DFT results

## low-density a-InGaZnO4 (ρ = 5.53 g/cm³), Ga atom (neighbours O at 1.79, 1.83, 1.89 and 1.95 Å; nearest metal Zn at 2.82 Å; 3.06 Å from the defect) at an O vacancy (charge +2; the missing O was bonded to 1 In and 2 Ga; nearest metals In at 2.3 Å, Ga at 2.5 Å, Zn at 2.9 Å, Ga at 3.1 Å and Ga at 3.5 Å)
r²SCAN results
remark: not checked against measurements; a learned potential made the glass; without the cell's charged background, about 0.2 eV higher per unit of positive charge; with the core hole its sign may differ
initial-state Ga 1s binding-energy shift (relative to its element's mean in the defect-free film): 0.48 eV
initial-state Ga 1s binding-energy shift (relative to the same atom without the defect): 0.62 eV